DFT results

1. MnNi2Zn [P4/mmm], neutral vacancy on the Ni sublattice (V_Ni), 32-site supercell, all Δμ = 0 relative to the elemental phases: r2SCAN+rVV10 (remark: doubtful: it includes the strain energy of another functional's geometry) ΔEf 1.51 eV
2. Pd4Cu3Ga2 [P-3m1], (10-10) surface, 3.6 Å film: DFT (PBEsol) (remark: doubtful) E_vac − EF 4.66 eV